| Compound | Symmetry | System | Theory | Remark | Result |
|---|---|---|---|---|---|
| θ-Al₂O₃ | - | N_O-V_Al pair, lowest-energy configuration for each charge state | DD-r2SCAN | the supercell may bias an open shell's anisotropy; not checked against measurements | dE_f/dε_∥ ((001) biaxial strain, tension positive, charge state -2, E_F = E_VBM) 155 meV/%; strain coefficient of the formation energy for uniaxial stress along [100], tension positive, charge state q = -2, E_F = VBM -43 meV/% |
| GaInO₄Zn | No. 10 | W_Ga, cation-ordered supercell, global-minimum configuration found per charge state | DFT-HSE06 | the supercell may bias an open shell's anisotropy; not checked against measurements | dE_f/dε_∥ ((001) biaxial strain, tension positive, charge state +1, E_F = E_VBM) 38 meV/%; strain coefficient of the formation energy for uniaxial stress along [100], tension positive, charge state q = +1, E_F = VBM 10 meV/% |
| bixbyite In₂O₃ | - | Cu_In, lowest-energy configuration for each charge state | HSEsol | the spin is unsure; the supercell may bias an open shell's anisotropy; not checked against measurements | biaxial strain coefficient of the defect formation energy ((001) plane, tensile positive), lowest value over all orientations, charge state +1, Fermi energy at the valence-band edge 41 meV/%; largest (most positive) strain derivative of the formation energy among defect orientations, (001) biaxial tension, charge state +1, Fermi level at the valence band maximum 121 meV/%; strain derivative of the defect formation energy for uniaxial stress along [110] (tensile strain positive), charge state +1, E_F at the VBM, minimum over defect orientations 10 meV/%; formation energy change per unit tensile strain under [110] uniaxial stress, highest value over orientations, q = +1, E_F at the valence band maximum 41 meV/% |
| rutile GeO2 | P42/mnm | Zn on Ge's site, in its lowest form at each charge | DFT-r2SCAN | the supercell may bias an open shell's anisotropy; not checked against measurements | dE_f/dε_∥ ((001) biaxial strain, tension positive, charge state -1, E_F = E_VBM) -130 meV/%; strain coefficient of the formation energy for uniaxial stress along [100], tension positive, charge state q = -1, E_F = VBM -34 meV/% |
| monoclinic HfO2 | P21/c | Ru on Hf's site, in its lowest form at each charge | DFT-HSE06 | the supercell may bias an open shell's anisotropy; not checked against measurements | dE_f/dε_∥ ((001) biaxial strain, tension positive, charge state -1, E_F = E_VBM) 20 meV/%; strain coefficient of the formation energy for uniaxial stress along [100], tension positive, charge state q = -1, E_F = VBM -44 meV/% |
| MgO | Fm-3m | Na on Mg's site next to a vacancy of Mg, in its lowest form at each charge | DFT-HSE06 | the supercell may bias an open shell's anisotropy; not checked against measurements | biaxial strain coefficient of the defect formation energy ((001) plane, tensile positive), lowest value over all orientations, charge state -1, Fermi energy at the valence-band edge -121 meV/%; largest (most positive) strain derivative of the formation energy among defect orientations, (001) biaxial tension, charge state -1, Fermi level at the valence band maximum -101 meV/%; strain derivative of the defect formation energy for uniaxial stress along [110] (tensile strain positive), charge state -1, E_F at the VBM, minimum over defect orientations -63 meV/%; formation energy change per unit tensile strain under [110] uniaxial stress, highest value over orientations, q = -1, E_F at the valence band maximum -33 meV/% |
| alpha-quartz O₂Si | No. 154 | Hᵢ, lowest-energy configuration for each charge state | DFT-HSE06 | not checked against measurements | dE_f/dε_∥ ((001) biaxial strain, tension positive, charge state +1, E_F = E_VBM) 9 meV/%; strain derivative of the defect formation energy for uniaxial stress along [100] (tensile strain positive), charge state +1, E_F at the VBM, minimum over defect orientations -4 meV/%; formation energy change per unit tensile strain under [100] uniaxial stress, highest value over orientations, q = +1, E_F at the valence band maximum 9 meV/% |
| β-N₄Si₃ | No. 176 | Nb_Si, lowest-energy configuration for each charge state | DFT-r2SCAN | the supercell may bias an open shell's anisotropy; not checked against measurements | strain derivative of the formation energy in charge state 0 under tensile biaxial strain in the (001) plane -197 meV/%; dE_f/dε for uniaxial stress ∥ [100] (ε > 0 in tension, q = 0, min. over orientations) -109 meV/%; strain sensitivity of the defect formation energy under [100] uniaxial tensile stress, signed maximum over orientations (q = 0) -10 meV/% |